{"formula": "α-PbO2-phase TiO2 with 1 Bi on the Ti sublattice and 1 F on the O sublattice per 8-f.u. supercell", "case": "lowest arrangement found, stress-free, space group P1", "xc": "r2SCAN+rVV10", "remark": "not checked against measurements; the α-PbO2-type cell is partly reconstructed; the α-PbO2-type cell's phonons weren't tested", "shortest crystallographic axis length [angstrom]": 4.679, "median cell edge length [angstrom]": 4.992, "length of the longest cell axis [angstrom]": 5.595, "unit-cell volume per formula unit (V/Z) [Å^3]": 32.66, "Δr_max from ideal atomic positions [angstrom]": 0.49}
{"formula": "dissociative electron attachment to gas-phase SeHI yielding H⁻ and SeI", "xc": "B2GP-PLYP-D3(BJ)//ωB97X-D3(BJ)", "remark": "not checked against measurements", "0 K thermochemical threshold energy [eV]": 2.33}
{"formula": "pristine NiAl (110) facet", "case": "N atom (bonded to 2 Ni and 3 Al of the surface) of adsorbed atomic N, coverage 1.08 per nm²", "xc": "r2SCAN on r2SCAN+rVV10 geometries", "remark": "a bond of the surface opens", "net Bader charge of the nitrogen atom in the ground state [e]": -1.92, "net Bader charge of the core-ionized nitrogen atom, core-hole charge included [e]": -1.57, "change in adsorbate Bader electron population from the ground state to the core-hole state (overestimates electron transfer)": 0.65}
{"formula": "wz-ZnO with a cation-site Be concentration of 8.33%", "case": "(0001) film at -1% biaxial strain, one quasi-random Zn44Be4O48 cell, single domain", "xc": "r²SCAN", "remark": "not checked against measurements", "e33 [C/m²]": 1.09, "e31 [C/m²]": -0.70, "e15 [C/m²]": -0.52, "e31,f [C/m²]": -1.21}
{"formula": "cyclo[CH2CH2CH2CH2CH2] adsorbed on Si-terminated MnP-type RhSi(011) (axes b < a < c)", "xc": "detailed balance with unit sticking on optB88-vdW//rev-vdW-DF2", "remark": "the same calculation in rev-vdW-DF2 missed its lab check on binding energies", "common logarithm of the desorption rate coefficient k_des in s⁻¹ at 200 °C": 10.0, "common logarithm of the desorption rate coefficient k_des in s⁻¹ at 300 °C": 11.0, "common logarithm of the desorption rate coefficient k_des in s⁻¹ at 400 °C": 11.7}
{"formula": "CCC adsorbed on the Al/Co-terminated CoAl(110) surface", "xc": "RPBE//rev-vdW-DF2", "remark": "the same calculation in rev-vdW-DF2 missed its lab check; the program warned about an electronic state", "formation energy relative to CH4(g) and H2(g) [eV]": 5.87}
{"formula": "gas-phase reaction Hf(CH3O)(MeCp)2(CH3) + Si(NH2)4 → Hf(MeCp)2(CH3)(NH2) + Si(NH2)3(OCH3)", "case": "second reactant: a molecular model of an amino group; surface modeled: silicon nitride", "xc": "ωB97M-V//ωB97X-D3(BJ)", "ratio of the Eckart tunneling-corrected to the uncorrected rate constant for the highest TS at 100 °C": 1, "ratio of the Eckart tunneling-corrected to the uncorrected rate constant for the highest TS at 200 °C": 1, "ratio of the Eckart tunneling-corrected to the uncorrected rate constant for the highest TS at 300 °C": 1, "ratio of the Eckart tunneling-corrected to the uncorrected rate constant for the highest TS at 400 °C": 1}
{"formula": "electron-attachment-induced fragmentation of vapor-phase Te(SiH3)Cl into Te(SiH3)⁻ and neutral Cl", "xc": "ωB97M-V//ωB97X-D3(BJ)", "remark": "not checked against measurements", "0 K thermochemical threshold energy [eV]": 0.17}
{"formula": "reaction Ru(acac)2(CO)2* + H* → Ru(acac)(CO)2* + Hacac* on Ru(0001)", "case": "Hacac: acetylacetone (enol), acac: acetylacetonate", "xc": "optB88-vdW//rev-vdW-DF2", "remark": "the same calculation in rev-vdW-DF2 missed its lab check; a lower path, on which other bonds change too, may exist; only an estimate, as no saddle converged", "activation barrier from reactants adsorbed at infinite separation [eV]": 1.07}
{"formula": "bare RuAl(110)", "case": "C atom (in C5CrO5; bonded to O and Cr, and to 2 Ru of the surface) of reacted Cr(CO)6 (split into C5CrO5 (on Al and Ru) and CO (on Al and Ru)), coverage 1.00 per nm²", "xc": "RPBE ΔSCF on r2SCAN+rVV10 geometries", "remark": "its lab check passed, but had no case like this; other products may be lower", "Fermi-referenced C 1s XPS binding energy calibrated to a single measured peak [eV]": 285.20}
{"formula": "amorphous InGaZnO4 (cooled at 270 K/ps)", "case": "O atom (bonded to 2 In and 1 Ga; 3.61 Å from the defect) at interstitial H (charge -1; as H on metal; nearest metals Zn at 1.7 Å, In at 1.8 Å, Zn at 2.9 Å, Ga at 3.2 Å and In at 3.4 Å)", "xc": "LAK on r2SCAN geometries", "remark": "such values missed their lab check; a learned potential made the glass; usually not the lowest form at this charge; includes a lasting rearrangement of the glass", "oxygen-17 quadrupolar coupling C_Q [MHz]": 4.99}
{"formula": "Pca2_1 HfO2 (001) slab in vacuum (8 cation layers)", "case": "polar axis c, with 2 H2O taken up on each face per 26 Å² cell, faces named by its polarization as cut", "xc": "one-shot HSE06 on r2SCAN+rVV10 orbitals and geometries", "remark": "not checked against measurements; the film left that phase as it relaxed, and what it became depends on the search; sensitive to the arrangement of H; the k-mesh can miss a band edge", "ionisation energy E_I on the P+ side [eV]": 5.63, "ionisation energy at the polarisation's negative face [eV]": 6.09}
{"formula": "a single Au adatom on bare β-Si3N4(0001)", "xc": "transition-state theory on HSE06//r2SCAN+rVV10 with r2SCAN+rVV10's prefactor", "remark": "the same calculation in r2SCAN+rVV10 missed its lab check on barriers; the surface is metastable, as it has a lower form", "adatom hop rate per path along the easy diffusion direction at 25 °C [s⁻¹]": 3.4e-14, "adatom hop rate per path along the easy diffusion direction at 100 °C [s⁻¹]": 5.9e-09, "adatom hop rate per path along the easy diffusion direction at 250 °C [s⁻¹]": 0.0055, "adatom hop rate per path along the easy diffusion direction at 400 °C [s⁻¹]": 11}
{"formula": "cubic Ag", "sg": "Fm-3m, no. 225", "case": "jump of one solute Ga atom into a neighboring Ag vacancy, 2.9 Å jump with fractional vector 0, 0.5, 0.5", "xc": "RPBE + a wind-force scattering model", "remark": "the same calculation in r2SCAN missed its lab check", "electromigration wind-force coefficient K, Z*_wind × ρ, with j parallel to the jump vector (negative = force in the direction of electron flow) [uOhm cm]": -373}
{"formula": "an isolated pair of neutral Cr and Bi atoms", "case": "lowest electronic state found, spin-unrestricted", "xc": "scalar-relativistic r2SCAN", "number of excess majority-spin electrons at a distance of 0.3 Å": 3, "number of excess majority-spin electrons at a distance of 0.35 Å": 1, "number of excess majority-spin electrons at a distance of 0.4 Å": 1, "number of excess majority-spin electrons at a distance of 0.45 Å": 1, "number of excess majority-spin electrons at a distance of 0.5 Å": 1, "number of excess majority-spin electrons at a distance of 0.6 Å": 1}
{"formula": "the gas-phase reaction CH2Br2 → CH2Br + Br", "xc": "ωB97M-V//PBE0-D3(BJ)", "bond dissociation enthalpy (BDE) at 298 K [kJ mol⁻¹]": 264.1, "ΔG_r at 298 K and 1 bar [kJ mol⁻¹]": 222, "ΔG_r at 500 K and 1 bar [kJ mol⁻¹]": 192, "ΔG_r at 700 K and 1 bar [kJ mol⁻¹]": 163}
{"formula": "SiBr* + H* → HBr* + Si* on the silicon-terminated (112) surface of tetragonal WSi2", "xc": "r2SCAN+rVV10//rev-vdW-DF2", "remark": "not checked against measurements", "reaction energy at infinite separation of the adsorbed species [eV]": 1.56}
{"formula": "amorphous SiO2 with 4.1 OH/nm²", "case": "tricarbonyl(trimethylenemethane)ruthenium adsorbed on a full inhibitor layer of tris(dimethylamino)(methyl)silane (bound by SiMe(NMe2)3 + H* → SiC5H15N2* + C2H7N; 1.4 per nm²), 1.45 nm² cell, gas at 10 Pa", "xc": "transition-state theory on HSE06-D3(BJ)//r2SCAN+rVV10", "remark": "not checked against measurements; one patch of a glass that a learned potential made; the slab has a lower form; with estimated vibrations", "base-10 logarithm of the equilibrium fractional coverage of the intact adsorbate at 250 °C, without reactions": -7.8}
{"formula": "layered hexagonal Al0.67Sc0.33N doped with 8.33 cat% Gd, held flat", "case": "stress-free, one quasi-random Al28Sc16Gd4N48 cell", "xc": "r2SCAN+rVV10", "ECN of Al": 4.4, "average length of bonds to Al [angstrom]": 1.982, "ECN of Sc": 4.7, "average length of bonds to Sc [angstrom]": 2.123, "ECN of Gd": 4.9, "average length of bonds to Gd [angstrom]": 2.258}
{"formula": "gaseous Cu(nacnac)(NH3)", "case": "name: ammine(N,N'-dimethyl-2,4-pentanediiminato)copper", "xc": "r2SCAN-D4//ωB97X-D3(BJ)", "remark": "not checked against measurements", "IE_v [eV]": 5.89, "adiabatic ionisation energy [eV]": 5.84}
{"formula": "hexagonal RhB", "sg": "P63/mmc, no. 194", "case": "(10-10) top surface, current along [-12-10], single crystal with fully diffuse surfaces", "xc": "r2SCAN + a Boltzmann size-effect model", "remark": "not checked against measurements; its bulk resistivity comes from a calculation that missed its lab check", "295 K resistivity of a square nanowire, 5 nm × 5 nm cross-section [uOhm cm]": 48.8, "295 K resistivity of a square nanowire, 10 nm × 10 nm cross-section [uOhm cm]": 29.3, "295 K resistivity of a square nanowire, 20 nm × 20 nm cross-section [uOhm cm]": 19.0}
{"formula": "gaseous Fe(CO)2(NO)", "case": "name: dicarbonyl(nitrosyl)iron", "xc": "ωB97M-V//ωB97X-D3(BJ)", "remark": "spin-contaminated; a ground state's spin is unsure", "energy of the relaxed anion relative to the anion at the neutral geometry [eV]": -0.34}
{"formula": "gaseous W(NtBu)2(NMe2)2⁻", "case": "doublet, anion of: bis(tert-butylimido)bis(dimethylamido)tungsten (BTBMW)", "xc": "ωB97X-D3(BJ)", "zero-point energy [eV]": 11.289}
{"formula": "bare W(110) slab", "case": "reaction [C2H3O2]* + Mo(PhEt)2 → [C2H3O2]Mo(PhEt)* + PhEt (Mo(PhEt)2 = bis(ethylbenzene)molybdenum) at a full inhibitor layer of acetic acid (bound by AcOH → C2H3O2* + ½ H2; 7.4 per nm²), less one molecule per cell,, 1.48 nm² cell", "xc": "r2SCAN+rVV10", "remark": "not checked against measurements", "ΔE_rxn (separated reactants → separated products) [eV]": 2.20}
{"formula": "CHOH* dissociation to CH* + OH* on NbSi2(10-12)-Si", "xc": "harmonic transition-state theory on rev-vdW-DF2", "remark": "this method missed its lab check on barriers; the surface itself rearranges", "200 °C forward rate constant, log10(k/s⁻¹)": 7.5, "300 °C forward rate constant, log10(k/s⁻¹)": 8.6, "400 °C forward rate constant, log10(k/s⁻¹)": 9.3}
{"formula": "gas-phase dissociation AlMe(hfac) → AlMe + hfac", "case": "hfac: hexafluoroacetylacetonato", "xc": "B2GP-PLYP-D3(BJ)//ωB97X-D3(BJ)", "remark": "not checked against measurements", "bond cleavage energy at 0 K [eV]": 5.41}
{"formula": "H2O + Ge(OH)3(OGeF2(OH)) → GeF2(OH)2 + Ge(OH)4 (in water)", "case": "undissociated molecules at 1 mol/L in pure water, no explicit solvent", "xc": "DLPNO-CCSD(T)/CBS//B3LYP-D4 plus ωB97M-V/SMD solvation", "remark": "checked against only a few measurements", "Gibbs free energy of reaction at 25 °C [kJ mol⁻¹]": -6.0}
{"formula": "gaseous TiCpMe2", "case": "name: (cyclopentadienyl)dimethyltitanium", "xc": "ωB97M-V//ωB97X-D3(BJ)", "titanium 3d content of the orbital vacated by vertical electron removal [%]": 82, "titanium 4s content of the orbital vacated by vertical electron removal [%]": 8, "carbon 2p content of the orbital vacated by vertical electron removal [%]": 6, "root-mean-square radius of the orbital emptied on vertical ionisation [angstrom]": 1.2}
{"formula": "Ni(CH2CHCH2)2* + H* → Ni(CH2CHCH2)* + CH3CHCH2* on δ-Ni2Si(100) (Ni termination, b < a < c)", "xc": "r2SCAN+rVV10//rev-vdW-DF2", "remark": "the same calculation in rev-vdW-DF2 missed its lab check; the barrier may be far too high, as the path may not begin at the reactant's lowest pose", "activation barrier from reactants adsorbed at infinite separation [eV]": 0.74}
{"formula": "a-InGaZnO (In:Ga:Zn = 1:3:6) with one O atom replaced by Cl", "case": "at an O site originally bonded to Ga at 1.82 Å, Zn at 1.87 Å, Zn at 1.94 Å", "xc": "HISS", "remark": "a learned potential made the glass; not checked against measurements; one site in one model; the ion has left its site, so it's more like an interstitial near a neutral vacancy", "(+/−) charge transition level below the CBM [eV]": 0.29}
{"formula": "gaseous CoOF", "case": "name: fluorooxocobalt", "xc": "ωB97M-V//ωB97X-D3(BJ)", "GS spin multiplicity": 5}
{"formula": "bare Si(100), with buckled dimers (p(2×2))", "case": "surface Si atom (bonded to 4 Si, and to Hf of the adsorbate; 1.6 Å below the adsorbate-free surface's top heavy atom) beside reacted HfCl4 (split into Cl2Hf (on Si) and 2 × Cl (on Si)), coverage 0.85 per nm²", "xc": "PBEsol ΔSCF on r2SCAN+rVV10 geometries", "remark": "its lab check passed, but had no case like this; other products may be lower", "BE(Si 2p3/2) relative to E_vac of the surface prior to adsorption (single-line experimental calibration) [eV]": 104.35, "XPS chemical shift of Si 2p3/2 from the substrate component [eV]": 0.01}